Relaxed structures from a DFT study of interstitial H near the interface of Al2O3 on Al0.25Ga0.75N(0001)

They can include metastable forms and reference structures, such as a clean host or a free molecule. Learned potentials proposed many of the starting structures, and made any amorphous part.

A periodic cell (Al71Ga56H5N75O79, charge +1), relaxed in r2SCAN:
286
Lattice="11.4785 0 0 -0.4415 11.47 0 -0.3357 -0.4538 23.5157" pbc="T T T"
N 3.485 0.881 0.01
N 5.533 3.179 0.02
N 7.836 5.523 0.039
N 0.378 1.66 0.145
N 2.515 3.998 0.117
N 10.957 4.823 0.064
N 0.796 10.087 0.055
N 8.718 2.401 0.24
N 4.704 6.291 0.2
N 6.914 8.596 0.179
N 3.936 9.324 0.248
N 6.499 0.147 0.268
N 1.732 7.087 0.27
N 10.038 7.839 0.316
N 9.12 10.894 0.292
Ga 10.578 3.034 0.636
Ga 7.26 3.788 0.59
Al 5.158 1.455 0.713
Ga 2.191 2.175 0.716
Al 8.246 0.623 0.786
Ga 4.293 4.475 0.766
Ga 1.22 5.269 0.791
Ga 9.569 6.001 0.79
Ga 6.524 6.778 0.776
Al 3.479 7.574 0.84
Ga 0.35 8.352 0.845
Ga 2.558 10.619 0.753
Ga 10.953 11.329 0.788
Ga 8.663 9.075 0.89
Al 5.646 9.824 0.852
Ga 8.717 2.505 2.592
N 10.55 2.986 2.628
N 7.341 3.777 2.619
N 8.222 0.667 2.688
N 5.166 1.396 2.661
N 2.142 2.169 2.694
N 4.302 4.492 2.725
N 1.226 5.306 2.749
N 9.603 6.01 2.749
N 6.514 6.805 2.732
N 3.389 7.561 2.728
N 5.654 9.9 2.739
N 2.542 10.67 2.716
N 10.936 11.377 2.734
N 0.384 8.309 2.787
N 8.717 9.098 2.808
Al 6.489 0.19 3.336
Al 3.434 0.931 3.332
Ga 5.616 3.191 3.317
Ga 2.535 3.978 3.341
Ga 3.859 9.365 3.345
Ga 0.36 1.692 3.35
Ga 10.942 4.756 3.378
Ga 7.827 5.519 3.355
Ga 4.742 6.287 3.352
Al 1.675 7.048 3.372
Ga 10.062 7.809 3.377
Ga 6.943 8.586 3.403
Ga 0.8 10.116 3.392
Ga 9.161 10.896 3.386
H 8.853 2.383 4.534
N 6.525 0.179 5.236
N 3.406 0.896 5.249
N 0.306 1.726 5.308
N 5.647 3.212 5.271
N 2.538 3.975 5.293
N 10.924 4.696 5.337
N 7.808 5.538 5.305
N 4.792 6.313 5.308
N 1.66 7.036 5.269
N 10.03 7.832 5.328
N 3.834 9.387 5.295
N 0.818 10.13 5.338
N 9.164 10.839 5.338
N 6.986 8.562 5.353
N 8.792 2.459 5.54
Ga 5.174 1.427 5.909
Ga 2.104 2.189 5.948
Ga 4.313 4.508 5.892
Ga 9.605 6.022 5.928
Al 6.525 6.808 5.911
Ga 3.425 7.58 5.917
Ga 0.343 8.327 5.939
Al 8.733 9.078 5.931
Ga 5.623 9.861 5.917
Al 2.546 10.631 5.926
Ga 11.385 -0.082 5.969
Ga 8.264 0.613 5.997
Al 10.564 2.972 6.022
Ga 7.378 3.762 5.957
Ga 1.225 5.26 5.954
N 4.271 4.492 7.83
N 6.536 6.805 7.796
N 8.755 9.097 7.825
N 2.567 10.606 7.825
N -0.06 -0.05 7.924
N 8.283 0.692 7.927
N 5.164 1.444 7.855
N 2.059 2.225 7.923
N 10.513 2.907 7.904
N 7.438 3.7 7.893
N 1.252 5.226 7.926
N 9.619 6.008 7.867
N 3.433 7.622 7.867
N 0.347 8.315 7.885
N 5.584 9.874 7.863
Ga 4.759 6.298 8.418
Ga 6.963 8.617 8.447
Ga 6.493 0.185 8.528
Ga 3.397 0.919 8.518
Al 8.752 2.445 8.492
Ga 5.624 3.233 8.458
Al 2.573 3.969 8.485
Ga 10.913 4.73 8.534
Ga 7.841 5.528 8.486
Ga 1.68 7.054 8.512
Ga 10.058 7.792 8.514
Al 3.855 9.376 8.476
Ga 0.809 10.093 8.543
Ga 9.201 10.873 8.528
Al 0.341 1.682 8.57
N 4.769 6.278 10.335
N 8.778 2.464 10.369
N 5.604 3.269 10.388
N 2.654 3.979 10.393
N 7.814 5.537 10.428
N 6.939 8.696 10.379
N 3.856 9.413 10.372
N 6.457 0.203 10.481
N 3.369 0.89 10.486
N 0.308 1.679 10.509
N 10.879 4.699 10.496
N 1.694 7.029 10.483
N 10.062 7.758 10.458
N 0.851 10.045 10.507
N 9.217 10.88 10.465
Ga 7.406 3.716 10.932
Ga 1.241 5.202 10.903
Ga 5.123 1.513 11.046
Al 4.384 4.563 10.993
Ga 6.502 6.863 10.968
Ga 3.495 7.596 10.981
Ga 8.747 9.103 11.014
Al 5.595 9.902 11
Ga 8.279 0.679 11.084
Ga 2.088 2.229 11.079
Al 10.462 2.929 11.061
Al 2.554 10.599 11.12
Ga -0.057 -0.186 11.201
Ga 9.542 6.011 11.189
Ga 0.341 8.257 11.151
H 8.306 0.678 12.617
O 1.175 4.994 12.731
O 6.6 7.338 12.732
O 5.34 9.896 12.738
O 7.341 3.367 12.762
O 4.745 4.767 12.751
O 3.87 7.471 12.783
O 9.069 8.957 12.833
O 4.735 2.028 12.859
O 10.413 2.978 12.884
O 2.595 10.788 12.915
O 1.872 2.426 12.997
O 9.006 6.105 13.016
O -0.242 10.729 13
O 0.234 7.878 13.051
Al 5.693 3.394 13.632
Al 8.157 7.643 13.566
Al 0.519 3.568 13.68
Al 5.32 8.281 13.703
Al 8.767 2.851 13.758
Al 3.985 6.025 13.811
Al 0.84 6.379 13.79
Al 4.173 10.727 13.836
Al 3.319 2.173 13.995
Al 10.576 9.193 13.956
Al 1.144 11.161 14.195
O 8.691 1.282 14.633
O -0.358 5.355 14.605
O 2.403 6.175 14.668
O 5.546 0.396 14.82
O 4.139 3.556 14.842
Al 9.338 5.701 14.802
O 6.965 8.557 14.763
O 5.103 6.766 14.923
O 4.239 9.298 14.869
O 3.095 0.698 15.007
O 9.603 7.598 14.995
O 0.439 0.803 15.072
O 6.682 2.915 15.094
O 9.032 3.95 15.065
O 0.753 9.652 15.125
O 9.476 10.192 15.126
Al 10.166 0.445 15.269
Al 7.044 1.089 15.44
O 0.863 3.357 15.414
O 7.528 5.851 15.53
Al 8.001 9.545 15.85
Al 6.508 7.23 16.015
Al 7.499 4.139 16.184
Al -0.114 4.743 16.337
Al 4.51 0.757 16.355
Al 2.35 6.355 16.434
O 7.269 11.015 16.42
Al 0.551 1.931 16.559
Al 4.347 3.873 16.584
Al 4.027 9.029 16.558
O 2.511 8.104 16.75
O 10.309 1.279 16.796
O 9.749 5.691 16.826
Al 0.99 9.123 16.776
O 0.737 6.139 16.904
Al 9.648 7.476 16.909
O 6.145 1.345 17.042
O 7.988 8.175 16.994
O 3.813 2.276 17.129
O 5.927 4.429 17.229
O 5.308 7.945 17.224
O 3.269 5.123 17.3
O 10.806 8.783 17.303
O 3.95 10.662 17.298
O -0.215 3.416 17.56
O 8.481 3.706 17.675
Al 7.155 0.297 17.937
O 1.508 1.342 18.012
Al 9.601 2.388 17.958
O 1.57 9.82 18.364
Al 9.078 5.251 18.556
O 8.473 1.115 18.669
Al 3.257 2.231 18.804
O 9.725 7.11 18.868
Al 5.062 7.576 18.942
Al 5.888 4.543 19.044
Al 10.277 9.218 18.974
Al 1.517 -0.078 19.105
O 5.895 10.708 19.091
O 2.109 3.596 19.212
Al 2.92 5.226 19.24
O 8.681 10.027 19.235
Al 4.079 10.57 19.208
O -0.638 10.933 19.185
Al 0.284 3.347 19.33
O 4.647 5.913 19.317
O 3.743 8.73 19.269
O 1.688 6.565 19.362
O 3.396 0.526 19.474
O 10.546 2.065 19.491
O 4.801 3.175 19.53
O 10.632 4.83 19.533
Al 1.947 8.37 19.516
Al 9.839 0.399 19.568
O 7.525 5.122 19.577
Al -0.175 6.582 19.681
Al 7.098 9.596 19.709
O 6.493 8.002 19.801
O 0.123 8.436 19.94
O 1.574 -0.343 21.023
O 0.541 3.504 21.215
O 3.033 5.036 21.176
O 3.982 10.53 21.194
O 9.286 0.536 21.312
O 6.701 1.98 21.281
O 2.044 8.585 21.342
O 3.391 2.199 21.423
Al 5.203 2.848 21.393
O 5.786 4.669 21.424
O 10.832 6.304 21.45
Al 3.176 0.373 21.538
O 8.918 3.754 21.487
Al 7.579 5.055 21.489
O 7.22 9.674 21.486
Al 10.589 4.479 21.641
O 8.019 6.847 21.593
O 4.818 7.554 21.597
O 10.026 9.187 21.605
Al 0.473 9.511 21.616
Al 2.229 3.551 21.745
Al 6.618 7.989 21.743
Al 8.329 2.036 21.782
Al 4.46 5.809 21.841
Al 3.665 8.918 21.895
Al 9.63 7.457 22.002
Al 8.748 10.374 21.986
H 0.077 1.155 22.64
H 6.149 -0.338 22.757
H 1.36 6.656 22.764

A periodic cell (Al71Ga56H5N75O79, charge +1), relaxed in r2SCAN:
286
Lattice="11.4785 0 0 -0.4415 11.47 0 -0.3357 -0.4538 23.5157" pbc="T T T"
N 7.845 5.509 0.046
N 8.735 2.386 0.138
N 2.511 3.997 0.097
N 10.935 4.789 0.105
N 0.794 10.089 0.056
N 0.362 1.679 0.2
N 4.705 6.31 0.18
N 6.922 8.583 0.183
N 3.948 9.335 0.249
N 6.549 0.132 0.299
N 1.73 7.078 0.275
N 10.036 7.846 0.318
N 9.114 10.921 0.329
N 5.597 3.16 0.532
Al 5.156 1.348 0.716
Ga 2.183 2.176 0.729
Ga 7.45 3.745 0.673
Ga 4.245 4.537 0.747
Ga 10.486 2.998 0.754
Ga 1.2 5.255 0.803
Ga 9.573 6.01 0.811
Ga 6.537 6.762 0.785
Al 3.477 7.586 0.844
Ga 0.348 8.352 0.85
Ga 2.552 10.615 0.757
Ga 10.954 11.336 0.811
Al 8.284 0.712 0.888
Ga 8.666 9.091 0.902
Al 5.669 9.815 0.868
Ga 5.627 3.167 2.564
N 5.151 1.297 2.678
N 2.16 2.166 2.704
N 10.516 2.962 2.709
N 7.456 3.735 2.711
N 4.271 4.525 2.739
N 6.519 6.785 2.741
N 3.395 7.557 2.732
N 2.541 10.661 2.72
N 8.233 0.682 2.767
N 1.231 5.297 2.756
N 9.606 6.013 2.765
N 0.389 8.301 2.79
N 8.722 9.087 2.818
N 5.663 9.877 2.754
N 10.945 11.369 2.753
Al 6.507 0.161 3.367
Al 3.432 0.916 3.359
Ga 0.367 1.693 3.361
Ga 8.742 2.463 3.385
Ga 2.536 3.971 3.368
Ga 10.943 4.743 3.386
Ga 7.832 5.504 3.387
Ga 4.75 6.289 3.376
Al 1.679 7.04 3.376
Ga 10.068 7.805 3.387
Ga 6.953 8.568 3.414
Ga 3.864 9.362 3.352
Ga 0.801 10.107 3.401
Ga 9.161 10.887 3.4
H 5.724 3.279 4.518
N 6.526 0.174 5.262
N 3.406 0.895 5.272
N 0.319 1.72 5.319
N 8.792 2.471 5.339
N 2.542 3.975 5.316
N 10.926 4.703 5.347
N 7.816 5.546 5.337
N 4.796 6.319 5.329
N 1.665 7.033 5.275
N 10.037 7.839 5.337
N 3.84 9.389 5.304
N 0.826 10.124 5.346
N 6.992 8.556 5.364
N 9.172 10.838 5.351
N 5.658 3.226 5.524
Ga 9.617 6.033 5.936
Al 6.534 6.807 5.933
Ga 3.424 7.588 5.927
Ga 0.349 8.326 5.943
Al 8.737 9.085 5.94
Ga 5.636 9.857 5.93
Al 2.547 10.626 5.938
Ga 11.391 -0.085 5.969
Ga 8.291 0.674 5.951
Ga 5.168 1.379 5.953
Ga 2.099 2.189 5.967
Al 10.518 2.954 5.965
Ga 7.487 3.752 5.999
Ga 4.28 4.549 5.952
Ga 1.216 5.258 5.964
N 6.539 6.807 7.815
N 8.758 9.098 7.834
N 2.571 10.607 7.835
N -0.053 -0.051 7.925
N 8.292 0.706 7.904
N 5.165 1.439 7.887
N 2.064 2.228 7.939
N 10.508 2.903 7.874
N 7.461 3.704 7.927
N 4.268 4.504 7.874
N 1.255 5.226 7.937
N 9.626 6.015 7.875
N 3.435 7.626 7.876
N 0.353 8.316 7.89
N 5.59 9.874 7.874
Ga 4.762 6.312 8.438
Ga 6.512 0.186 8.526
Ga 3.397 0.918 8.532
Al 8.766 2.441 8.496
Ga 5.635 3.237 8.463
Al 2.571 3.97 8.503
Ga 10.913 4.721 8.52
Ga 7.852 5.536 8.498
Ga 1.682 7.055 8.518
Ga 10.065 7.797 8.517
Ga 6.97 8.619 8.456
Al 3.86 9.379 8.483
Ga 0.811 10.094 8.544
Ga 9.202 10.882 8.514
Al 0.338 1.686 8.556
N 4.772 6.287 10.348
N 8.79 2.46 10.374
N 5.613 3.272 10.392
N 2.658 3.98 10.407
N 7.82 5.542 10.438
N 6.944 8.698 10.388
N 3.859 9.415 10.376
N 6.47 0.203 10.482
N 3.373 0.89 10.496
N 0.311 1.681 10.503
N 10.883 4.698 10.49
N 1.697 7.032 10.489
N 10.068 7.764 10.461
N 0.853 10.047 10.506
N 9.22 10.883 10.457
Ga 7.418 3.717 10.924
Ga 1.242 5.204 10.9
Ga 5.132 1.512 11.037
Al 4.391 4.567 10.99
Ga 6.506 6.866 10.974
Ga 3.497 7.601 10.988
Ga 8.752 9.108 11.011
Al 5.6 9.905 11.001
Ga 8.288 0.678 11.087
Ga 2.09 2.228 11.074
Al 10.471 2.931 11.056
Al 2.555 10.597 11.116
Ga -0.056 -0.184 11.194
Ga 9.551 6.016 11.181
Ga 0.345 8.262 11.151
H 8.318 0.672 12.62
O 4.767 4.778 12.741
O 1.18 4.998 12.731
O 6.594 7.339 12.739
O 5.335 9.9 12.737
O 7.356 3.371 12.756
O 3.867 7.474 12.792
O 9.064 8.962 12.833
O 4.746 2.029 12.853
O 10.426 2.981 12.88
O 2.586 10.775 12.907
O 1.875 2.425 12.995
O 9.017 6.12 13.008
O -0.249 10.729 12.999
O 0.241 7.884 13.051
Al 5.704 3.4 13.611
Al 8.15 7.647 13.563
Al 8.783 2.856 13.743
Al 0.531 3.569 13.671
Al 5.315 8.29 13.703
Al 3.994 6.022 13.81
Al 0.851 6.387 13.784
Al 4.163 10.735 13.829
Al 3.329 2.173 13.979
Al 10.571 9.188 13.955
Al 1.143 11.155 14.183
O 8.699 1.294 14.63
O -0.348 5.371 14.607
O 2.41 6.176 14.668
O 5.563 0.395 14.806
O 4.136 3.577 14.808
Al 9.354 5.719 14.78
O 6.962 8.57 14.76
O 5.101 6.771 14.93
O 4.233 9.308 14.869
O 3.113 0.683 14.976
O 9.047 3.962 15.048
O 9.622 7.614 14.989
O 0.441 0.805 15.066
O 6.684 2.923 15.082
O 0.756 9.657 15.13
O 9.475 10.194 15.127
Al 10.167 0.444 15.26
Al 7.051 1.101 15.43
O 0.861 3.362 15.408
O 7.55 5.877 15.484
Al 7.997 9.553 15.848
Al 6.513 7.237 16.005
Al 7.52 4.162 16.139
Al 4.525 0.748 16.322
Al -0.115 4.75 16.333
Al 2.351 6.36 16.431
O 7.27 11.026 16.415
Al 0.533 1.937 16.536
Al 4.351 3.885 16.541
Al 4.026 9.036 16.556
O 10.303 1.278 16.791
O 9.748 5.705 16.825
O 2.511 8.107 16.755
Al 0.992 9.131 16.78
O 0.744 6.133 16.913
Al 9.654 7.489 16.896
O 6.14 1.354 17.033
O 3.797 2.276 17.04
O 7.991 8.174 16.982
O 5.934 4.498 17.134
O 5.315 7.965 17.22
O 3.268 5.113 17.292
O 10.813 8.788 17.31
O 3.944 10.675 17.294
O -0.219 3.413 17.55
O 8.47 3.72 17.657
Al 7.152 0.305 17.928
Al 9.594 2.397 17.948
O 1.52 1.323 17.978
O 1.574 9.827 18.372
Al 9.074 5.269 18.546
Al 3.122 2.195 18.647
O 8.461 1.136 18.666
Al 5.896 4.63 18.918
O 9.722 7.135 18.876
Al 5.066 7.614 18.94
Al 10.259 9.202 18.983
Al 1.5 -0.088 19.117
O 5.888 10.73 19.092
O 2.089 3.583 19.197
Al 2.924 5.221 19.216
O 8.666 10.038 19.2
Al 4.071 10.591 19.202
O -0.646 10.926 19.19
O 4.792 3.248 19.346
Al 0.252 3.379 19.336
O 4.652 5.945 19.288
O 3.74 8.75 19.265
O 1.689 6.566 19.366
O 3.394 0.575 19.47
O 10.551 2.062 19.478
O 10.623 4.849 19.501
Al 1.946 8.372 19.524
Al 9.827 0.395 19.555
O 7.5 5.145 19.552
Al -0.181 6.582 19.693
Al 7.094 9.624 19.724
O 6.497 8.026 19.802
O 0.122 8.439 19.956
O 1.587 -0.322 21.018
Al 5.197 2.885 21.048
O 3.047 5.033 21.141
O 0.543 3.529 21.211
O 3.982 10.546 21.177
O 9.256 0.529 21.281
O 6.638 1.994 21.291
O 2.048 8.602 21.345
O 5.758 4.625 21.434
Al 3.201 0.398 21.532
O 3.509 2.252 21.457
O 8.9 3.757 21.452
Al 7.564 5.043 21.494
O 10.812 6.287 21.458
O 7.219 9.684 21.498
O 8.005 6.836 21.592
O 4.819 7.56 21.586
O 10.006 9.198 21.608
Al 0.47 9.524 21.622
Al 2.244 3.56 21.732
Al 10.573 4.461 21.701
Al 6.62 7.995 21.749
Al 8.299 2.03 21.76
Al 4.461 5.814 21.828
Al 3.671 8.933 21.896
Al 9.617 7.457 22.006
Al 8.736 10.396 22.026
H 0.022 1.203 22.693
H 6.256 -0.354 22.79
H 1.356 6.648 22.77
N 3.144 0.427 23.506

A periodic cell (Al71Ga56H5N75O79, net moment 1 μB), relaxed in r2SCAN:
286
Lattice="11.4785 0 0 -0.4415 11.47 0 -0.3357 -0.4538 23.5157" pbc="T T T"
N 3.491 0.893 0.01
N 5.564 3.186 0.014
N 7.839 5.518 0.039
N 8.721 2.414 0.14
N 2.524 4.007 0.111
N 10.95 4.819 0.081
N 0.796 10.102 0.058
N 0.363 1.682 0.167
N 4.706 6.299 0.19
N 6.915 8.607 0.174
N 3.944 9.34 0.248
N 6.537 0.178 0.315
N 1.733 7.097 0.264
N 10.036 7.858 0.318
N 9.106 10.935 0.331
Ga 7.332 3.746 0.643
Al 5.172 1.468 0.719
Ga 2.18 2.186 0.714
Ga 10.496 3.024 0.693
Ga 4.315 4.474 0.755
Ga 1.218 5.269 0.785
Ga 9.568 6.01 0.791
Ga 6.532 6.778 0.767
Al 3.483 7.583 0.835
Ga 0.35 8.364 0.845
Ga 2.561 10.633 0.756
Ga 10.95 11.349 0.803
Al 8.281 0.737 0.882
Ga 8.659 9.102 0.896
Al 5.661 9.848 0.853
N 10.554 3.001 2.635
N 7.365 3.775 2.624
N 5.17 1.402 2.669
N 2.152 2.175 2.691
N 4.309 4.5 2.716
N 1.247 5.323 2.737
N 9.607 6.024 2.747
N 6.509 6.82 2.721
N 3.395 7.571 2.721
N 5.656 9.905 2.737
N 2.544 10.678 2.718
N 10.935 11.383 2.749
N 8.24 0.729 2.776
N 0.388 8.319 2.787
N 8.713 9.103 2.811
Ga 8.751 2.572 3.218
Al 6.498 0.192 3.346
Al 3.44 0.94 3.333
Ga 0.358 1.712 3.333
Ga 5.636 3.204 3.3
Ga 2.543 3.986 3.329
Ga 7.822 5.531 3.341
Ga 4.745 6.293 3.342
Ga 3.862 9.373 3.339
Ga 10.962 4.769 3.36
Al 1.682 7.06 3.364
Ga 10.063 7.817 3.372
Ga 6.941 8.592 3.403
Ga 0.798 10.127 3.396
Ga 9.149 10.905 3.402
N 8.9 2.958 5.106
N 6.447 0.102 5.243
N 3.401 0.898 5.253
N 0.295 1.729 5.299
N 5.654 3.209 5.265
N 2.547 3.975 5.287
N 10.999 4.774 5.323
N 7.796 5.627 5.295
N 4.785 6.312 5.305
N 1.67 7.055 5.262
N 10.046 7.817 5.323
N 3.801 9.369 5.292
N 0.812 10.137 5.344
N 9.187 10.74 5.349
H 8.657 1.978 5.447
N 6.97 8.569 5.359
Ga 5.18 1.421 5.907
Ga 2.094 2.189 5.933
Al 10.583 3.052 5.928
Ga 7.383 3.84 5.899
Ga 4.319 4.499 5.88
Ga 1.26 5.286 5.948
Ga 9.615 6.02 5.905
Al 6.508 6.828 5.911
Ga 3.417 7.574 5.915
Ga 0.344 8.331 5.932
Al 8.738 9.018 5.937
Ga 5.574 9.818 5.926
Al 2.537 10.632 5.924
Ga 11.365 -0.081 5.965
Ga 8.195 0.383 6.061
N 10.487 2.889 7.83
N 7.437 3.678 7.845
N 4.269 4.478 7.824
N 6.525 6.791 7.8
N 8.748 9.06 7.836
N 2.56 10.594 7.828
N -0.071 -0.067 7.926
N 5.154 1.426 7.86
N 2.047 2.217 7.916
N 1.252 5.215 7.927
N 9.614 5.99 7.854
N 3.424 7.606 7.87
N 0.342 8.303 7.885
N 5.564 9.844 7.878
N 8.257 0.611 7.992
Al 8.736 2.406 8.436
Ga 5.627 3.217 8.434
Ga 4.751 6.283 8.415
Ga 3.383 0.911 8.511
Al 0.319 1.675 8.535
Al 2.57 3.956 8.475
Ga 10.903 4.704 8.501
Ga 7.838 5.506 8.465
Ga 1.672 7.041 8.511
Ga 10.057 7.764 8.511
Ga 6.954 8.597 8.454
Al 3.838 9.357 8.484
Ga 0.802 10.082 8.538
Ga 9.206 10.83 8.547
Ga 6.457 0.154 8.554
N 8.772 2.449 10.328
N 4.761 6.264 10.334
N 5.6 3.254 10.372
N 2.65 3.966 10.387
N 7.808 5.517 10.414
N 6.933 8.679 10.388
N 3.845 9.397 10.381
N 6.437 0.186 10.506
N 3.356 0.878 10.484
N 0.294 1.668 10.488
N 10.873 4.678 10.473
N 1.687 7.016 10.485
N 10.059 7.738 10.459
N 0.846 10.031 10.507
N 9.218 10.855 10.482
Ga 7.403 3.694 10.911
Ga 1.231 5.185 10.886
Ga 5.108 1.504 11.044
Al 10.449 2.913 11.039
Al 4.38 4.547 10.982
Ga 6.498 6.842 10.965
Ga 3.488 7.579 10.983
Ga 8.742 9.081 11.018
Al 5.586 9.882 11.008
Ga 8.274 0.669 11.06
Ga 2.073 2.218 11.064
Ga 0.335 8.243 11.149
Al 2.546 10.587 11.12
Ga -0.06 -0.198 11.198
Ga 9.536 5.988 11.176
H 8.321 0.706 12.595
O 7.334 3.351 12.747
O 4.744 4.754 12.74
O 1.163 4.983 12.718
O 6.596 7.312 12.733
O 5.339 9.872 12.745
O 3.868 7.453 12.786
O 9.064 8.938 12.836
O 4.721 2.025 12.857
O 10.401 2.965 12.866
O 2.594 10.777 12.918
O 1.86 2.417 12.986
O 9.005 6.087 13.009
O -0.244 10.714 12.998
O 0.233 7.867 13.052
Al 5.688 3.385 13.622
Al 8.154 7.622 13.566
Al 8.758 2.834 13.743
Al 0.505 3.559 13.668
Al 5.318 8.26 13.706
Al 3.983 6.004 13.81
Al 0.835 6.364 13.783
Al 4.172 10.707 13.834
Al 3.305 2.175 13.993
Al 10.572 9.179 13.955
Al 1.139 11.155 14.193
O 8.679 1.269 14.626
O -0.363 5.333 14.593
O 2.399 6.161 14.658
O 5.534 0.388 14.814
O 4.13 3.561 14.838
Al 9.335 5.685 14.798
O 6.96 8.541 14.759
O 5.098 6.747 14.926
O 4.238 9.283 14.873
O 3.08 0.704 15.008
O 9.606 7.585 14.988
O 0.428 0.797 15.058
O 6.672 2.906 15.085
O 9.023 3.933 15.053
O 0.751 9.647 15.125
O 9.469 10.181 15.123
Al 10.158 0.435 15.263
Al 7.034 1.078 15.434
O 0.865 3.346 15.4
O 7.525 5.84 15.517
Al 7.994 9.533 15.847
Al 6.507 7.217 16.017
Al 7.493 4.128 16.179
Al -0.112 4.734 16.33
Al 4.499 0.756 16.353
Al 2.35 6.354 16.425
O 7.256 11.001 16.411
Al 0.55 1.923 16.55
Al 4.345 3.873 16.583
Al 4.026 9.027 16.565
O 2.51 8.1 16.741
O 10.304 1.276 16.783
O 9.747 5.681 16.812
Al 0.989 9.117 16.776
O 0.733 6.142 16.878
Al 9.651 7.466 16.905
O 6.142 1.338 17.034
O 7.986 8.156 16.981
O 3.812 2.277 17.127
O 5.926 4.429 17.226
O 5.309 7.942 17.223
O 3.264 5.122 17.293
O 10.805 8.779 17.296
O 3.946 10.662 17.295
O -0.213 3.407 17.547
O 8.48 3.7 17.667
Al 7.154 0.292 17.932
Al 9.603 2.384 17.949
O 1.506 1.327 17.989
O 1.565 9.814 18.362
Al 9.075 5.247 18.551
O 8.477 1.11 18.651
Al 3.266 2.241 18.809
O 9.724 7.114 18.853
Al 5.062 7.585 18.946
Al 10.272 9.215 18.967
Al 1.516 -0.078 19.099
Al 5.884 4.551 19.05
O 5.893 10.71 19.088
O 2.099 3.596 19.2
Al 2.917 5.226 19.239
O 8.674 10.023 19.194
Al 4.077 10.575 19.213
O -0.638 10.927 19.177
Al 0.274 3.36 19.329
O 4.641 5.923 19.305
O 3.737 8.736 19.259
O 1.681 6.569 19.354
O 3.394 0.531 19.464
O 10.549 2.063 19.478
O 4.783 3.194 19.522
O 10.638 4.842 19.498
Al 1.939 8.373 19.522
Al 9.839 0.393 19.559
O 7.522 5.136 19.563
Al -0.186 6.581 19.684
Al 7.102 9.609 19.718
O 6.492 8.017 19.802
O 0.112 8.436 19.946
O 1.575 -0.336 21.016
O 6.701 1.992 21.209
O 0.538 3.525 21.208
O 3.032 5.042 21.167
O 3.976 10.536 21.187
O 9.283 0.531 21.284
O 2.039 8.595 21.342
O 3.39 2.207 21.415
Al 5.214 2.854 21.408
O 5.785 4.682 21.405
O 10.812 6.303 21.446
Al 3.175 0.382 21.545
O 8.92 3.772 21.455
Al 7.583 5.061 21.498
O 7.226 9.686 21.489
O 8.015 6.857 21.589
O 4.813 7.564 21.588
O 10.012 9.21 21.615
Al 0.464 9.527 21.624
Al 2.228 3.558 21.746
Al 10.583 4.477 21.68
Al 6.617 8.001 21.748
Al 8.322 2.042 21.755
Al 4.459 5.816 21.837
Al 3.662 8.928 21.899
Al 9.623 7.471 22.007
Al 8.735 10.404 22.027
H 0.041 1.182 22.662
H 6.236 -0.293 22.804
H 1.36 6.67 22.759
